1. low-density amorphous structure of InGaZnO4 at 5.53 grams per cubic centimetre, metal atom (of those within 4 Å) whose 1s level changes most at an O vacancy (charge +2): HSE06 on r2SCAN geometries (remark: such values missed their lab check, which had only other elements; a learned potential made the glass; some sites include a lasting rearrangement of the glass) size of the quadrupole coupling C_Q of ¹¹⁵In (mean over 14 sites where that is In) 319 MHz, size of the quadrupole coupling C_Q of ¹¹⁵In (lowest of 14 sites where that is In) 170 MHz, size of the quadrupole coupling C_Q of ¹¹⁵In (highest of 14 sites where that is In) 474 MHz, scatter (1σ) of the size of the quadrupole coupling C_Q of ¹¹⁵In (over 14 sites where that is In) 86 MHz, size of the quadrupole coupling C_Q of ¹¹⁵In (mean over the 7 sites where it's bonded to 4 O) 332 MHz, size of the quadrupole coupling C_Q of ¹¹⁵In (mean over the 6 sites where it's bonded to 5 O) 305 MHz